According to r2SCAN with half a core hole, an O atom (neighbours Zn at 1.91 Å (which has 4 O), Zn at 1.96 Å (4 O), In at 2.09 Å (5 O)) in a-InGaZnO4 (low density, 4.75 g/cc) (quenched sample no. 2, free of defects, convolved with a 1 eV broadening function, energies calibrated on the observed peak of ZnO) (remark: such values missed their lab check; a learned potential made the glass) has an onset of the O K-edge absorption (where the cross-section reaches 0.25 Mb) of 531.12 eV, a centroid of the O K-edge absorption (over 528 to 548 eV) of 538.59 eV and a peak energy of the O K-edge absorption (the only peak) of 535.3 eV.